DFT results

Compound  Space group  Functional  Result
C17H11IN6  Cc  r²SCAN+rVV10  nearest-neighbour C–H distance 1.08 Å; nearest-neighbour C–N distance 1.16 Å; nearest-neighbour H–I distance 2.98 Å
Ce<sub>9</sub>Ni<sub>26</sub>P<sub>12</sub>  P-6m2  r2SCAN  nearest-neighbour Ni–P distance 2.15 Å; d<sub>NN</sub>(Ni–Ni) 2.38 Å; nearest-neighbour Ce–Ni distance 2.83 Å; nearest-neighbour Ce–P distance 2.94 Å
V<sub>5</sub>Ru<sub>6</sub>Zn  Cmmm  r2SCAN  nearest-neighbour V–Ru distance 2.55 Å; nearest-neighbour Ru–Zn distance 2.59 Å
Sc<sub>2</sub>Ni<sub>4</sub>Zn<sub>5</sub>  Fmmm  r2SCAN  nearest-neighbour Ni–Zn distance 2.41 Å; d<sub>NN</sub>(Zn–Zn) 2.41 Å; nearest-neighbour Sc–Ni distance 2.79 Å
BaBeS<sub>2</sub>  Ama2  r2SCAN  nearest-neighbour Be–S distance 2.12 Å; nearest-neighbour Ba–S distance 3.10 Å
Mg6Au5In  Immm  r2SCAN  nearest-neighbour Mg–Au distance 2.79 Å; nearest-neighbour Mg–In distance 2.95 Å
KMnTiCl<sub>6</sub>  C2/c  r²SCAN+U+rVV10  nearest-neighbour Ti–Cl distance 2.43 Å; nearest-neighbour Mn–Cl distance 2.51 Å; nearest-neighbour K–Cl distance 3.07 Å
ScTi<sub>3</sub>Co<sub>4</sub>  P4/mmm  r2SCAN  nearest-neighbour Ti–Co distance 2.58 Å; nearest-neighbour Sc–Co distance 2.66 Å
RbPuMo<sub>2</sub>O<sub>8</sub>  P-3m1  r2SCAN  nearest-neighbour Mo–O distance 1.72 Å; nearest-neighbour Pu–O distance 2.32 Å; nearest-neighbour Rb–O distance 3.02 Å
Y<sub>2</sub>NiAl<sub>4</sub>Ge<sub>2</sub>  I4/mmm  r2SCAN  nearest-neighbour Ni–Al distance 2.44 Å; nearest-neighbour Al–Ge distance 2.75 Å; nearest-neighbour Y–Ge distance 2.95 Å
Hf<sub>4</sub>CuAu  P4/mmm  r2SCAN  nearest-neighbour Hf–Cu distance 2.84 Å; nearest-neighbour Hf–Au distance 2.96 Å
Tl<sub>3</sub>Sc<sub>2</sub>PaS<sub>6</sub>  C2/m  r²SCAN+rVV10  nearest-neighbour Sc–S distance 2.60 Å; nearest-neighbour Pa–S distance 2.71 Å; nearest-neighbour Tl–S distance 3.27 Å
GeSbS  C2/m  r²SCAN+rVV10  nearest-neighbour Ge–S distance 2.23 Å; nearest-neighbour Ge–Sb distance 2.68 Å
Sr<sub>2</sub>CaPt<sub>9</sub>  R-3m  r2SCAN  d<sub>NN</sub>(Pt–Pt) 2.67 Å; nearest-neighbour Sr–Pt distance 3.13 Å; nearest-neighbour Ca–Pt distance 3.14 Å
Ba<sub>3</sub>LuYS<sub>6</sub>  R-3c  r²SCAN+rVV10  nearest-neighbour Lu–S distance 2.65 Å; nearest-neighbour Y–S distance 2.78 Å; nearest-neighbour Ba–S distance 3.14 Å
Ti2RhAuAl2  P-6m2  r2SCAN  nearest-neighbour Au–Al distance 2.55 Å; nearest-neighbour Rh–Al distance 2.55 Å; d<sub>NN</sub>(Ti–Ti) 2.56 Å
MnRhAs<sub>2</sub>  Pmc2<sub>1</sub>  r2SCAN  nearest-neighbour Rh–As distance 2.45 Å; nearest-neighbour Mn–As distance 2.49 Å
CrSn(PO4)2  P21/m  r²SCAN+U  nearest-neighbour P–O distance 1.50 Å; nearest-neighbour Cr–O distance 1.98 Å; nearest-neighbour Sn–O distance 2.00 Å
Tl2Mn2ZrSe4  C2/m  r2SCAN  nearest-neighbour Mn–Se distance 2.46 Å; nearest-neighbour Zr–Se distance 2.79 Å; nearest-neighbour Tl–Se distance 3.38 Å
Ca<sub>2</sub>LuSbO<sub>6</sub>  C2/m  r2SCAN  nearest-neighbour Sb–O distance 1.98 Å; nearest-neighbour Lu–O distance 2.17 Å; nearest-neighbour Ca–O distance 2.33 Å
C<sub>16</sub>H<sub>16</sub>N<sub>2</sub>O<sub>2</sub>  P-1  r²SCAN+rVV10  nearest-neighbour H–N distance 1.02 Å; nearest-neighbour C–H distance 1.08 Å; nearest-neighbour C–O distance 1.23 Å; d<sub>NN</sub>(C–C) 1.38 Å
Ca<sub>3</sub>Pt<sub>4</sub>Ga<sub>2</sub>  C2/m  r2SCAN  nearest-neighbour Pt–Ga distance 2.50 Å; nearest-neighbour Ca–Pt distance 2.96 Å
CaAu<sub>2</sub>Ga<sub>4</sub>  Pnma  r2SCAN  nearest-neighbour Au–Ga distance 2.62 Å; nearest-neighbour Ca–Ga distance 3.06 Å
K<sub>2</sub>Ga<sub>2</sub>O(BO<sub>3</sub>)<sub>2</sub>  P321  r2SCAN  nearest-neighbour B–O distance 1.37 Å; nearest-neighbour Ga–O distance 1.79 Å; nearest-neighbour K–O distance 2.63 Å